| compound | case | method | remark | shortest Ti-Mo distance [Å] | Bader charge of the Ti solute [e] | expansion normal to the boundary, relative to the clean one [Å] |
|---|---|---|---|---|---|---|
| solute Ti at the Σ11 (332) [1-10] symmetric tilt boundary of a bcc Mo bicrystal | dopant on Mo site, 4.3 dopant atoms/nm² | r²SCAN | the solute's site lies off the boundary plane | 2.65 | 1.20 | -0.01 |